Crystal & System & Functional & Remark & Result \\
\hline
pristine (101) facet of anatase TiO$_2$ & surface Ti atom (bonded to 5 O, and to O of the adsorbate; 0.8 Å below the adsorbate-free surface's top heavy atom) beside intact adsorbed CoCp(CO)2, adsorbed at an areal density of 0.86/nm² & r2SCAN ΔSCF on r2SCAN+rVV10 geometries & its lab check passed, but had no case like this; less sure for a transition metal in a compound & initial-state contribution to the Ti 2p3/2 core-level shift relative to the substrate peak -0.27 eV \\
hydroxylated monoclinic HfO$_2$ ($\bar{1}$11) facet with 2.3 terminal OH and 2.3 μ-OH groups per nm² & Ti atom (bonded to 4 F, and to 2 O of the surface) of intact adsorbed TiF4, adsorbed at an areal density of 0.76/nm² & r2SCAN ΔSCF on r2SCAN+rVV10 geometries & not checked against measurements; less sure for a transition metal in a compound & Ti 2p3/2 XPS shift due to initial-state effects, relative to Ti with 4 bonded F neighbors in TiF$_4$ vapor -0.48 eV \\